Simulation summary

With r²SCAN, we obtain for In$_3$NSb$_2$ [P3m1] an electronic DOS in a window of about ±0.2 eV centered on the Fermi energy of 0.205 states/eV per atom. With rSCAN, we obtain for CoNiGeSi [P4mm] (on the lattice of PtNiGeSi) an electronic DOS in a window of about ±0.2 eV centered on the Fermi energy of 0.430 states/eV per atom, a ⟨v$_F$⟩ of 2.912 10⁵ m/s and a largest on-site spin moment of 1.093 μ_B. With LDA, we obtain for Mg$_2$AuAg [Fm$\bar{3}$m] (+3% biaxial strain in the (111) plane, other dimensions held) an electronic DOS in a window of about ±0.2 eV centered on the Fermi energy of 0.273 states/eV per atom, a ⟨v$_F$⟩ of 12.57 10⁵ m/s and a mean in-plane stress (negative in compression) of 5.688 GPa. Calculations on LaAgO3 [R-3c] (started as R3c) with revPBE (remark: doubtful) yield an electronic DOS in a window of about ±0.2 eV centered on the Fermi energy of 0.251 states/eV per atom. Calculations on YAl$_2$ [Fd$\bar{3}$m] (on the lattice of CaAl2) with AM05 yield an electronic DOS in a window of about ±0.2 eV centered on the Fermi energy of 0.597 states/eV per atom. Calculations on ordered Ga$_{0.25}$Al$_{0.75}$P [Pmm2] with r²SCAN yield an electronic DOS in a window of about ±0.2 eV centered on the Fermi energy of 0.117 states/eV per atom. With LDA, we obtain for InCuSnBi [P3m1] an electronic DOS in a window of about ±0.2 eV centered on the Fermi energy of 0.509 states/eV per atom and a ⟨v$_F$⟩ of 8.260 10⁵ m/s. With r²SCAN, we obtain for Ca2YCP [P4/mmm] an electronic DOS in a window of about ±0.2 eV centered on the Fermi energy of 0.113 states/eV per atom. With r²SCAN, we obtain for Ge$_2$TiO$_6$ [I4/mmm] (on the lattice of Hf2TiO6) (remark: doubtful) an electronic DOS in a window of about ±0.2 eV centered on the Fermi energy of 0.040 states/eV per atom. With LDA, we obtain for ZrW$_2$Mo [P2/m] (at 10 GPa) an electronic DOS in a window of about ±0.2 eV centered on the Fermi energy of 0.710 states/eV per atom and a ⟨v$_F$⟩ of 5.412 10⁵ m/s. With PBE, we obtain for CeFeRuP$_2$ [I$\bar{4}$m2] (remark: doubtful) an electronic DOS in a window of about ±0.2 eV centered on the Fermi energy of 0.998 states/eV per atom. With LDA, we obtain for CaMoS$_2$Cl [I$\bar{4}$m2] (+3% uniaxial strain along [100], other dimensions held) an electronic DOS in a window of about ±0.2 eV centered on the Fermi energy of 0.615 states/eV per atom and a uniaxial stress (tension positive) of 2.655 GPa. Calculations on ScTaP$_2$ [P$\bar{3}$m1] (+3% biaxial strain in the (0001) plane) with PBE yield an electronic DOS in a window of about ±0.2 eV centered on the Fermi energy of 0.334 states/eV per atom. With PBEsol, we obtain for ordered ZnS$_{0.4}$Se$_{0.4}$Te$_{0.2}$ [I4mm] an electronic DOS in a window of about ±0.2 eV centered on the Fermi energy of 0.135 states/eV per atom. Calculations on rock-salt InN [Fm-3m] with PBE+D4 yield an electronic DOS in a window of about ±0.2 eV centered on the Fermi energy of 0.020 states/eV per atom. With PBE, we obtain for ReSSe [P$\bar{3}$m1] an electronic DOS in a window of about ±0.2 eV centered on the Fermi energy of 0.631 states/eV per atom. With r²SCAN, we obtain for TaWMo$_2$P$_4$ [Pmm2] (+1.6% biaxial strain in the (001) plane) an electronic DOS in a window of about ±0.2 eV centered on the Fermi energy of 0.367 states/eV per atom, a strain-induced change in total energy of 10.80 meV per atom and a mean in-plane stress (negative in compression) of 7.246 GPa. Calculations on Pd3Pt3GeSi2 [P-6] with WC yield an electronic DOS in a window of about ±0.2 eV centered on the Fermi energy of 0.207 states/eV per atom. Calculations on Ti$_3$Co$_3$Ge$_2$Si [P$\bar{6}$] (+1.5% biaxial strain in the (10-10) plane) with WC yield an electronic DOS in a window of about ±0.2 eV centered on the Fermi energy of 0.761 states/eV per atom. Experimentally, Cr2As (P4/nmm) has an ordered moment of 1.34 μB (Cu2Sb type, for Cr, site M(II)). With LDA, we obtain for Cr$_2$As [P4/nmm] (remark: doubtful) an electronic DOS in a window of about ±0.2 eV centered on the Fermi energy of 0.818 states/eV per atom, a spin polarization near E$_F$ of -35.17 % and a largest on-site spin moment of 1.169 μ_B. Calculations on RuFe [Pm$\bar{3}$m] with LAK yield an electronic DOS in a window of about ±0.2 eV centered on the Fermi energy of 0.979 states/eV per atom, a ⟨v$_F$⟩ of 2.959 10⁵ m/s, a spin polarization near E$_F$ of 84.90 % and a largest on-site spin moment of 3.222 μ_B. Calculations on TaRuCo2 [P4/mmm] (+1.8% shear strain between [110] and [001]) with PBE yield an electronic DOS in a window of about ±0.2 eV centered on the Fermi energy of 1.067 states/eV per atom, a ⟨v$_F$⟩ of 3.142 10⁵ m/s, a strain-induced change in total energy of 2.226 meV per atom and a shearing stress of 3.067 GPa. With LDA, we obtain for a sheet of ZrSeTe an electronic DOS in a window of about ±0.2 eV centered on the Fermi energy of 0.218 states/eV per atom. With PBEsol, we obtain for HfSnS$_4$ [P$\bar{4}$m2] (remark: doubtful) an electronic DOS in a window of about ±0.2 eV centered on the Fermi energy of 0.111 states/eV per atom.